Simulation summary

## β-ZrF4(-111), reaction Zr* + 4 F* + 4 Zn(C2H5)2(g) → Zr vacancy + Zr(C2H5)4(g) + 4 ZnF(C2H5)(g) at a top Zr atom (originally bonded to 6 F), 1.80 nm² cell
rev-vdW-DF2//r2SCAN+rVV10 results
remark: r2SCAN+rVV10 missed its lab check on which materials etch
overall reaction energy, normalised to the number of atoms removed: 7.05 eV

## HfZrO4 (HZO) (space group P-1, #2), Co_Zr, an ordered alloy
DD-RSH-CAM results
remark: this method missed its lab check on levels
zero-phonon line energy E_ZPL for capture of an electron by the defect with charge -1: 3.77 eV
reorganization energy for electron capture by the q = -1 defect: 1.27 eV
average phonon energy for electron capture in charge state -1: 73 meV
lower limit of the Huang-Rhys parameter for electron capture at q = -1: 17.3
configuration-coordinate crossing-point barrier for electron capture by the -1 charge state: 1.23 eV
luminescence peak if a centre of charge -1 captures an electron radiatively: 2.50 eV

## reaction in which HF2⁻ cleaves the Ge–N bond of GeF3-NHGe(OH)3, a model fragment of an oxidised germanium nitride surface, in an aqueous medium, 3 further explicit waters, etchant at 1 mol/L, an alternative to the lowest path found, associative path
r2SCAN-D4/SMD//B3LYP-D4 results
remark: this method missed its lab check; rough, as a constrained structure stands in for a saddle
ΔG‡(25 °C, largest rise from reactants or any earlier minimum): 53.7 kJ/mol

## non-crystalline Ga2O3, O atom (bonded to 3 Ga; 2.08 Å from the defect) at an O vacancy with one H 2.1 Å away (charge -1; as H on metal; the missing O was bonded to 3 Ga; the metals nearest to the vacant site are Ga at 1.4 Å, Ga at 1.6 Å, Ga at 2.2 Å, Ga at 3.2 Å and Ga at 3.6 Å)
HSE06 on r2SCAN geometries results
remark: such values missed their lab check; a learned potential made the glass; metals trap two of the electrons
¹⁷O QCC (C_Q): 6.67 MHz

## β-Si3N4(0001) functionalized with NH2 at 6.0/nm² and NH at 6.0/nm², band of the symmetric N-H stretch of hydrogen-bonded NH2 bonded to Si (one mode per cell) at the reacting site before the step N-MoF5* + N2H4 → N-MoF4(NHNH2)* + HF (earlier: MoF6 binds at N-H and loses F as HF; one surface proton had also moved), 1.5 nm² cell
r2SCAN+rVV10 results
hydrogen-bond length from H to F or N: 2.38 angstrom

## a-In-Zn-O (cation ratio In:Zn = 1:1), O atom (neighbours Zn at 1.99 Å (which has 4 O), Zn at 2.05 Å (4 O), Zn at 2.06 Å (4 O), In at 2.26 Å (5 O)), defect-free, quenched sample 6, 1 eV broadening, energy scale calibrated to ZnO's measured peak
LAK with a full core hole on r2SCAN geometries results
remark: not checked against measurements; a learned potential made the glass
maximum cross-section σ_max of the 1st of 3 O K-edge absorption peaks: 1.10 Mb
O K-edge XANES peak height (absolute cross section, 2nd of 3 peaks): 0.73 Mb
σ_peak (O K-edge XAS, peak 3 of 3): 0.59 Mb

## oxygen interstitial near the heterointerface of an amorphous HfO2 film on amorphous SiO2, 1.0 Å into the amorphous HfO2 from interface 2, bonded to 2 Hf + 1 O at charge +2, bonded to 2 Hf + 1 Si at charge -2
HSE06 results
remark: one site in one model; the defect moves or rebonds away from this site; this method missed its lab check; includes rebonding
ΔQ between the relaxed geometries of charge states +2 and 0: 22.7 amu^½ Å

## amorphous indium gallium zinc oxide with an atomic ratio of In:Ga:Zn = 3:1:1, O atom (bonded to 3 In and 1 Ga at 1.91 to 2.46 Å), defect-free, quenched sample 5
r2SCAN with semicore states results
remark: such values missed their lab check; a learned potential made the glass
¹⁷O QCC (C_Q): 3.65 MHz

## o-hafnia (space group Pca21, #29), Al_Hf–F_O complex, charge +1, spin 1/2, on the O site with 3 Hf at a mean 2.10 Å, about C1 symmetry, nucleus: Hf with 7 O at 2.01 to 2.30 Å, 2.3 Å from the atom with the most spin
DD-PBE0 on HSE06 geometries results
remark: a lower, rearranged state exists; the electron may be partly the host's own; the isotropic part lacks core polarization
¹⁷⁷Hf isotropic hyperfine parameter a_iso: -8.58 MHz
¹⁷⁷Hf anisotropic hyperfine parameter b (A∥ = a + 2b): -0.21 MHz

## Pca21-phase HfO2 with magnesium on 3.12% of its cation sites, 1.56% of its O sites vacant to compensate and a further 3.12% vacant without compensation, stress-free, one quasi-random Hf31MgO61 cell, single domain, axis 1 the long one and 3 along the polarization as counted from fluorite
r2SCAN results
remark: not checked against measurements
elastic constant C44: 88 GPa
elastic constant C55: 81 GPa
elastic constant C66: 121 GPa

## 4H-silicon carbide, Cd_Si, 4H polytype, hexagonal (h) Si site, charge +1, 3 unpaired electrons, no free-carrier scattering, 1e20 defects/cm³, averaged over directions
PBEsol (partly with r2SCAN force constants) + T-matrix and Boltzmann transport results
remark: the same calculation in r2SCAN missed its lab check on dopants that give free carriers; the defect's scattering is probably a little low; leaves out scattering by the defect's spin or reorientation; from a small supercell, whose images affect the defect strongly; sensitive to a small gap between the defect's levels
κL (300 K, defect IFC perturbation only): 222 W m⁻¹ K⁻¹

## alpha-aluminum oxide (space group R-3c, #167), Zn_Al–Zr_Al complex, charge +1, spin 1/2, about C1 symmetry, nucleus: O with 3 Al at 1.86 to 2.02 Å, with the most spin
r2SCAN on HSE06 geometries results
remark: in a test radical the isotropic part was over 25% off the all-electron value
a_iso(¹⁷O): -76.4 MHz
axial component of the ¹⁷O hyperfine tensor, (A∥ − A_iso)/2: -91.2 MHz

## amorphous SiO2 with 4.1 OH/nm², those unreacted O-H bonds that were held in place (3 per cell) around the step O-H* + O-Hf(OMe)3* → (O)2Hf(OMe)2* + MeOH (earlier: Hf(OMe)4 monomer binds at O-H and loses OMe as MeOH), 1.5 nm² cell
finite-field PBEsol results
remark: not checked against measurements; one small patch, and a learned potential made the glass; each bond is taken as a local mode
integrated molar absorption coefficient summed over their IR stretching bands (before the step, field normal to the surface): 573 km/mol

## glassy GeSe, reaction Ge-Ge + NH3 → Ge-NH2 + H-Ge of one molecule with one Ge-Ge bond, at one 2.6 Å bond picked as typical, with the attacked Ge bonded to 3 Se and 1 Ge, and the leaving Ge to 2 Se and 1 Ge at angles of 94° and 103° to the bond
r2SCAN+rVV10 results
remark: a learned potential made the glass; other bonds change too
zero-point energy correction to the pre-reaction complex energy (relative to the free gas and the empty glass): 0.12 eV

## Cl-transfer step from adsorbed RhCl(CO) to the Rh(100) surface, RhCl(CO)* → Rh(CO)* + Cl*
RPBE//rev-vdW-DF2 results
forward barrier Ea,fwd, referenced to the adsorbed reactant: 0.31 eV

## the gas-phase dissociation Pd(OH)(dmap)⁺ → Pd(dmap)⁺ + OH, dmap: 1-dimethylamino-2-propoxo
ωB97M-V//ωB97X-D3(BJ) results
remark: not checked against measurements; the ion is at best metastable
energy of dissociation at 0 K: 2.04 eV